Computed values

| formula | functional | remark | reaction threshold energy from thermochemistry at 0 K [eV] |
|---|---|---|---|
| gas-phase ion-pair formation e⁻ + W(NMe2) → W⁻ + NMe2⁺ (rearranged) + e⁻ | ωB97M-V//ωB97X-D3(BJ) | not checked against measurements | 8.29 |